Computed values

When Lu4Pd3 (space group I4/mmm) is calculated with r²SCAN, the ρ<sub>calc</sub> is 11.23 g cm⁻³, the formation energy ΔE<sub>cp</sub> relative to the most competing phases is 40 meV per atom, the E<sub>coh</sub> is 5.02 eV atom⁻¹ and the total DOS at the Fermi energy is 0.67 per eV per atom.